Calculated properties

Crystal  Space group  Case  Functional  Remark  Initial slope dρ_H/dB of the ordinary Hall resistivity for B ∥ a at 295 K (negative if electron-like) [×10⁻¹⁰ m³/C]  Ordinary part of the weak-field Hall coefficient at 295 K for H//c (RH < 0 if electron-like) [×10⁻¹⁰ m³/C]  Ordinary Hall coefficient R0 in the weak-field limit at 295 K, averaged over directions (negative for electron-like carriers) [×10⁻¹⁰ m³/C]
Zr5AgSb3  P63/mcm  r2SCAN structure  HSE06 + Boltzmann transport with a constant mean free path  the same calculation in r2SCAN missed its lab check; so anisotropic that a polycrystal's value can lie far from the mean  0.138  -33.6  -11.1